Al2Te3Se2 (Cm, no. 8) was studied in HSE (remark: doubtful: it includes the strain energy of another functional's geometry), where its energy of mixing from Al2Se5 and Al2Te5 in the I4/m structure equals 74.28 meV/atom.